{"formula": "Mo3NbTa2", "sg": "I4/mmm, No. 139", "xc": "r2SCAN", "volume per atom [Å³ per atom]": 16.7}